YHf5N4 [C2/m, monoclinic], (11-2) slab by r2SCAN => work function Φ 3.1 eV
Na2Pb3S4 [C2/m, monoclinic] by optB86b-vdW => magnetic moment per atom 0.0 Bohr magnetons per atom
La4Si3 [I-43d, cubic], (100) slab by PBEsol => surface energy γ 1.0 J/m^2
PbHoCuSe3 [Pnma, orthorhombic] by r2SCAN (remark: 4f moments left out) => magnetic moment per atom 0.0 Bohr magnetons per atom
Zn2GeTe4 [I-42m, tetragonal] by HSE06+D3 => theoretical electronic band gap 1.1 eV
Bi3In5Se12 [Ia-3d] by HSE06+D3 => volume 27 Å³/atom
ZrPtSi [Pnma, orthorhombic] by r2SCAN => specific surface energy of the easiest face in its most favourable termination 1.86 J/m^2, electron work function for the energetically most favorable surface orientation and termination 4.31 eV
CrB-type HfNi by r2SCAN => magnetic moment per atom 0.0 Bohr magnetons per atom
Mg4ZnO5 [C2/m, monoclinic], (31-2) slab by r2SCAN => energy of adsorption of H2O at a metal or metalloid ion site -0.62 eV, energy of adsorption of NH3 at a metal or metalloid ion site -0.58 eV, ΔΔE_ads(H2O − NH3) at a metal/metalloid ion site -0.04 eV
ScInSn [Cmcm, orthorhombic], (010) slab by r2SCAN => r2SCAN energy change on adsorption of CO2 without dissociation -1.92 eV
BaSiO3 (barium metasilicate) [P2_1/c, monoclinic] by DD-r2SCANH with spin-orbit coupling => excess of the smallest direct bandgap over the fundamental bandgap at the DD-r2SCANH level 0.00 eV
Cu3VSe2S2 [Cmm2] by r2SCAN => volume 21 Å³/atom
Sc20Si4NS16 [P-4, tetragonal], nonmagnetic calculation by r2SCAN => ρ_calc 3.41 g/cm3, crystal binding energy relative to isolated atoms 5.51 eV per atom, electronic density of states at the Fermi level N(E_F) 0.34 per eV per atom
MgAu2Ga [P6_3/mmc, hexagonal], (10-12) slab by the study of adsorption in HSE06 (starting from r2SCAN's structures) (remark: on one of two sides that nearly tie) => H adsorption energy (HSE06) -0.051 eV, ΔE_ads(H) − ΔE_ads(CO) (HSE06) 0.35 eV
NiNb2O6 [P42/mnm], (101) surface by r2SCAN+U+rVV10 => surface energy γ 1.4 J/m^2
Ca4Zr3O10 [Pbca, orthorhombic] by the study of doping limits (r2SCAN, against HSE06's band edges) => p-type doping limit relative to the valence band maximum 2.05 eV
Sr8Cr7O28(SO4) [P1], (100) surface, no spin by r2SCAN => surface energy γ 0.4 J/m^2
BaCu6As2 [P4/mmm], (001) surface by r2SCAN => E_ads(H) from r2SCAN 0.24 eV
Sb3Te2 [R-3m] by r2SCAN => ΔE_f 0.0 eV per atom
BaPt3In2 [P6/mmm], (10-10) surface by r2SCAN => work function Φ 2.9 eV
Tb2PdAg [P4/mmm], (110) surface by r2SCAN => surface energy γ 1.1 J/m^2
rhombohedral indium monoselenide, (11-20) slab by r2SCAN+rVV10 => surface energy γ 0.8 J/m^2
Y2Ti3O9 [Pnma, orthorhombic] by HSEsol => magnetic moment per atom 0.0 Bohr magnetons per atom
L21 Co2ZrAl by r2SCAN+rVV10 => ρ_calc 7.04 g/cm3, formation energy ΔE_cp relative to the most competing phases -86 meV per atom, crystal binding energy relative to isolated atoms 5.44 eV per atom, electronic density of states at the Fermi level N(E_F) 0.24 per eV per atom